Calculated properties

## Ir3Ni (P-6m2), (11-20) surface, 6.7 Å film
DFT (r2SCAN) results
average nearest-neighbor distance ⟨d$_{NN}$⟩: 2.516 Å
film thickness (nucleus to nucleus): 5.182 Å
shortest interatomic distance: 2.447 Å

## Ti3Al (P63/mmc), (10-11) surface, 6.7 Å film
DFT (r2SCAN) results
WF: 3.97 eV